DFT results

| compound | space group | case | theory | remark | density of electronic states g(E) within roughly 0.4 eV on either side of the Fermi level [states/eV per atom] |
|---|---|---|---|---|---|
| HgPd5 | P3m1 | (11-20) in-plane biaxial strain of -1% | GGA-PBE | doubtful | 1.218 |